Calculated properties

Within a learned potential, harmonic, on a structure that the potential relaxed and DFT didn't, AlBiF6 [R-3, No. 148] is found to have a lowest optical phonon at Γ (negative if imaginary) by a learned potential of 127 cm⁻¹, a highest phonon at Γ without the LO shift by a learned potential of 614 cm⁻¹, a lowest phonon among the waves that double the cell (negative if imaginary) by a learned potential of -41 cm⁻¹, a most imaginary phonon (negative, or 0 if there is none) by a learned potential of -41 cm⁻¹ and a top of the phonon spectrum by a learned potential of 707 cm⁻¹. Within DFT (r2SCAN), YbPd3B [Pm-3m] is found to have a formation energy of -0.60 eV/atom. NbSSe [P-3m1, No. 164] was studied in r²SCAN+rVV10, where its volume equals 21.0 Å³/atom. AgLaSi2 [Cmcm, No. 63] was studied in DFT (r2SCAN), where its formation energy equals -0.57 eV/atom.